Compound; Space group; System; Functional; Remark; Result
Ge10Si5C; Pm, monoclinic; -; LDA; -; N(E) within ~0.4 eV of EF 0.097 states/eV per atom
Pd5Au2Sb; C2/m, monoclinic; neutral Au_Pd center (next to 4 Au, 6 Pd and 2 Sb), 32-atom simulation cell; HSE06; -; N(E) within ~0.4 eV of EF 0.323 states/eV per atom
TaNb2AlB8; P6/mmm, hexagonal; vanadium-on-Ta substitution, 1 out of 4; HSE06; -; N(E) within ~0.4 eV of EF 0.224 states/eV per atom
Sc2AgGa; Fm-3m, cubic; neutral C_i center, 32-atom simulation cell; N12; -; N(E) within ~0.4 eV of EF 0.759 states/eV per atom
2H-NbS2; -; Br_S center, with 25% bromine; HSE06; -; N(E) within ~0.4 eV of EF 0.365 states/eV per atom
TiNb2Ru4Al; R-3m; neutral Ti-on-Nb antisite, 32-atom cell; HSE06; -; N(E) within ~0.4 eV of EF 0.259 states/eV per atom
Sm3InN; Pm-3m; -; r²SCAN; -; "N(E) within ~0.4 eV of EF 1.993 states/eV per atom; DOS spin polarization near EF 67.23 %; largest atomic spin magnetic moment 5.276 Bohr magnetons"
K8Na3Tl13; R-3m, rhombohedral; -; PBEsol; doubtful: the average over energy may be far from the value at the Fermi level itself, and can even change the other way; N(E) within ~0.4 eV of EF 0.462 states/eV per atom